1. alpha-Ge, H(i) defect, at the measured lattice, charge 0, spin 1/2, about D3d symmetry, nucleus: H with 2 Ge at 1.67 to 1.68 Å, part of the defect, 1.67 Å from the atom with the most spin: DD-PBE0 on HSE06 geometries (remark: this charge is never the stable one; probably depends on the cell's size) ¹H isotropic hyperfine coupling constant -15.0 MHz, ¹H dipolar hyperfine coupling T (A∥ = a_iso + 2T) 5.46 MHz, ∫(ρ↑ − ρ↓) dV over the atom's Voronoi cell 0.038 electrons
2. ordered Hf0.5Zr0.5O2 (Pc), Al(Hf)-H(i), polar orthorhombic phase, Hf and Zr in alternate (001) planes, charge +1, spin 1/2, about C1 symmetry, nucleus: H with 1 O at 0.98 Å and 1 Zr at 2.45 Å, part of the defect, 3.08 Å from the atom with the most spin: PBEsol on HSE06 geometries (remark: a lower, rearranged state exists) ¹H isotropic hyperfine coupling constant 0.15 MHz, ¹H dipolar hyperfine coupling T (A∥ = a_iso + 2T) 5.17 MHz, ∫(ρ↑ − ρ↓) dV over the atom's Voronoi cell 0.006 electrons